DFT results

Calculations on germanium substituting for carbon in Mn23C6 (Fm-3m) (substituted fraction x = 1/6) with MACE-MPA-0 (machine-learned potential) yield a substitution energy of 2.36 eV.

Calculations on silver substituting for germanium in orthorhombic perovskite ZnGeO3 (substituted fraction x = 1/8) with HSE06 (remark: doubtful: it includes the strain energy of another functional's geometry) yield a substitution energy of 7.72 eV.

With PBEsol, we obtain for Zn substituting for Bi in MgBi2O6 (P42/mnm) (1 in 8) a substitution energy of 4.05 eV.

Calculations on antimony substituting for silicon (site 1 of 2) in Ti2SiMoC4 (P3m1) (substituted fraction x = 1/6) with MACE-MPA-0 (machine-learned potential) yield a substitution energy of 1.64 eV.

Calculations on Hf substituting for In in PdIn (Pm-3m) (1 in 16) with HSE06 yield a substitution energy of -0.37 eV.

With PBEsol, we obtain for Nb substituting for Sb in Cu3SbSe4 (I-42m) (1 in 4) a substitution energy of -1.04 eV.

With PET-OMat-S (machine-learned potential), we obtain for zinc substituting for palladium in ZrRhPdAu (Pmmm) (substituted fraction x = 1/8) a substitution energy of 1.08 eV.

With r2SCAN+rVV10, we obtain for chlorine substituting for sulfur (5-fold site) in LaAuS2 (Pbcm) (substituted fraction x = 1/16) (remark: doubtful: it includes the strain energy of another functional's geometry) a substitution energy of 0.40 eV.